First-principles data

crystal; symmetry; case; method; remark; result
4H-SiC; P63mc; C on Si's site next to Mg on Si's site, 4H polytype, charge -1, spin 1/2, on the quasi-cubic site of Si and the quasi-cubic site of Si, about C1 symmetry; r2SCAN on HSE06 geometries; -; "total carbon spin population 0.91 electrons; total magnesium spin population 0.06 electrons; total silicon spin population 0.03 electrons"
HfO2; Pca21; C on O's site next to C on O's site, charge +1, spin 1/2, on the O site with 4 Hf at a mean 2.18 Å and the O site with 4 Hf at a mean 2.18 Å, about C1 symmetry; PBEsol on HSE06 geometries; the electron may be partly the host's own; "total carbon spin population 0.50 electrons; total hafnium spin population 0.28 electrons; total oxygen spin population 0.22 electrons"